Simulation summary

| compound | symmetry | system | method | remark | result |
|---|---|---|---|---|---|
| MgZr4Cu | P4/mmm | Au substituting for Mg, 1 in 4 | PBEsol | - | near-Fermi-level density of states (DOS, window half-width ≈ 0.4 eV) 0.850 states/eV per atom |
| MoSi2-type Cr2Al | - | Ti dopant on a Cr site, 1 in 18 | LDA | - | near-Fermi-level density of states (DOS, window half-width ≈ 0.4 eV) 0.802 states/eV per atom |
| BaSrZnP2 | Cmc21 | - | PBEsol | without LO-TO splitting | maximum zone-center phonon frequency (no LO-TO splitting) 275 cm^-1 |
| GeSi5 | Pm | Al dopant on a Ge site, 1 in 8 | OFR2 | doubtful: it includes the strain energy of another functional's geometry | energy of substitution 0.5 eV |